Simulation summary

crystal & system & theory & remark & result \\
\hline
atomic O adsorbed on Si-terminated PtSi(011) (axes b < a < c) precovered with 15.8 Si per nm² & 1.58 nm² cell & rev-vdW-DF2 & the search may have missed a lower arrangement of the layer & d$_{min}$(O–Si), adsorbate O to surface Si 1.66 Å \\
SiO* on Mo$_{3}$Si(110) (Si-terminated) with 11.8 O per nm² pre-adsorbed & 1.35 nm² cell & rev-vdW-DF2 & the surface itself rearranges; the layer rearranges into a higher form than its reference, and a lower one may exist; the layer has a lower arrangement that the search missed & d$_{min}$(O–Si), adsorbate O to surface Si 1.65 Å; shortest adsorbate-surface Si-Si bond length 2.36 Å; d$_{min}$(Si–Mo), adsorbate Si to surface Mo 2.87 Å; d_O–Si of the adsorbed species 1.70 Å \\